DFT results

Crystal; Space group; System; Theory; Remark; Result
AgGaSiSe4; I-4; -; r²SCAN+D3(BJ); -; mean atomic volume 24.2 Å³ per atom
Li6AsSb; P-6m2; -; PET-OMat-S (machine-learned potential); -; mean atomic volume 18.0 Å³ per atom
epsilon-Ag3Sn; -; +0.75% uniaxial strain along [010]; r²SCAN; without LO-TO splitting; ω_max(Γ) 153 cm^-1
half-Heusler TaFeSb; F-43m; +1.6% biaxial strain in the (111) plane; r²SCAN+rVV10; -; mean atomic volume 17.5 Å³ per atom
Rb3CdH5; I4/mcm; +0.8% biaxial strain in the (001) plane; PBEsol; -; "lowest zone-center optical phonon frequency (negative if imaginary) 33.83 cm^-1; direction-averaged optical dielectric constant 3.219; orientationally averaged refractive index in the long-wavelength limit 1.794; signed birefringence (n_ε − n_ω) 0.027"
MoCuNi2; I-4m2; -; HSE06; -; calculated E_g 0.00 eV
SnGe2SiSe8; P-4; -; HSE06; -; calculated E_g 2.68 eV
tetragonal germanium dioxide; -; +2.25% shear strain between [001] and [110]; r²SCAN; -; lowest zone-center optical phonon frequency (negative if imaginary) 166.7 cm^-1
Ba2SrSc; P4mm; -; PBEsol; -; mean atomic volume 45.0 Å³ per atom
AuAlS2; R-3m; -; AM05; -; conduction-band effective mass 0.31 mₑ
Cd2Be2S3Se; Amm2; at 7.5 GPa; PBEsol; without LO-TO splitting; ω_max(Γ) 595 cm^-1
Ca3La2; R-3m; at 8 GPa; SOGGA; -; mean atomic volume 29.3 Å³ per atom